- AlMe3 on F-terminated Si(100)-(2×1) with one F per dimer atom, adsorbed as the whole molecule, 0.85 per square nanometre: RPA+rSE@PBEsol//r2SCAN+rVV10 (remark: not checked against measurements; counts from the monomer, though the vapour can be largely dimers; at best metastable, as a reacted form is lower in r2SCAN+rVV10) adsorption energy (negative if bound) -0.64 eV
- Ta(NMe2)5 adsorbed on α-cristobalite SiO2(101) with 4.9 single silanols per nm², adsorbed as the whole molecule, 0.61 per square nanometre: HSE06-D3//r2SCAN+rVV10 (remark: the same calculation in r2SCAN+rVV10 missed its lab check; at best metastable, as a reacted form is lower in r2SCAN+rVV10) adsorption energy (negative if bound) -0.96 eV